Simulation summary

We ran PBEsol+DMFT on Ga₂Ti₅HfO₂ (No. 38) and found that its largest long-lived d-shell local moment in the paramagnetic state is 0.190 Bohr magnetons, its maximum short-time (τ = 0) d-shell moment is 1.616 Bohr magnetons and its ratio of the quasiparticle effective mass to the band mass is 1.223.
We ran PBEsol+DMFT on CoNiZrHf (No. 216) and found that its largest long-lived d-shell local moment in the paramagnetic state is 0.371 Bohr magnetons, its maximum short-time (τ = 0) d-shell moment is 1.496 Bohr magnetons and its ratio of the quasiparticle effective mass to the band mass is 1.333.
We ran PBEsol+DMFT on IrFeTi₂ (No. 123) and found that its largest long-lived d-shell local moment in the paramagnetic state is 0.632 Bohr magnetons, its maximum short-time (τ = 0) d-shell moment is 1.771 Bohr magnetons and its ratio of the quasiparticle effective mass to the band mass is 1.600.
When Pt₃TiS₈ (No. 12) is calculated with PBEsol+DMFT, the largest long-lived d-shell local moment in the paramagnetic state is 0.034 Bohr magnetons and the maximum short-time (τ = 0) d-shell moment is 1.421 Bohr magnetons.
We ran PBEsol+DMFT on Fe6InSb (P4/mmm) (+2.4% biaxial strain in the (001) plane) and found that its largest long-lived d-shell local moment in the paramagnetic state is 2.153 Bohr magnetons and its maximum short-time (τ = 0) d-shell moment is 2.505 Bohr magnetons.
We ran PBEsol+DMFT on Co8Ru (I4/mmm) and found that its largest long-lived d-shell local moment in the paramagnetic state is 0.691 Bohr magnetons, its maximum short-time (τ = 0) d-shell moment is 1.619 Bohr magnetons and its ratio of the quasiparticle effective mass to the band mass is 2.122.
When Pd₇CoSi₂ (No. 139) is calculated with PBEsol+DMFT, the largest long-lived d-shell local moment in the paramagnetic state is 1.915 Bohr magnetons and the maximum short-time (τ = 0) d-shell moment is 1.992 Bohr magnetons.
We ran PBEsol+DMFT on RhNiAgCl₆ (No. 162) (on the lattice of KNiRhCl6) and found that its largest long-lived d-shell local moment in the paramagnetic state is 1.877 Bohr magnetons and its maximum short-time (τ = 0) d-shell moment is 1.910 Bohr magnetons.
We ran PBEsol+DMFT on Al₂Ni₂LaMg (No. 164) and found that its largest long-lived d-shell local moment in the paramagnetic state is 0.052 Bohr magnetons, its maximum short-time (τ = 0) d-shell moment is 0.945 Bohr magnetons and its ratio of the quasiparticle effective mass to the band mass is 1.111.
We ran PBEsol+DMFT on LaFeO₃ (lanthanum orthoferrite) (No. 74) (+1.6% biaxial strain in the (001) plane, other dimensions held) and found that its largest long-lived d-shell local moment in the paramagnetic state is 4.663 Bohr magnetons and its maximum short-time (τ = 0) d-shell moment is 4.693 Bohr magnetons.
When VAg₃Se₄ (No. 111) is calculated with PBEsol+DMFT, the largest long-lived d-shell local moment in the paramagnetic state is 0.097 Bohr magnetons and the maximum short-time (τ = 0) d-shell moment is 1.787 Bohr magnetons.
We ran PBEsol+DMFT on MoLa₂MgO₆ (No. 148) and found that its largest long-lived d-shell local moment in the paramagnetic state is 1.727 Bohr magnetons and its maximum short-time (τ = 0) d-shell moment is 2.104 Bohr magnetons.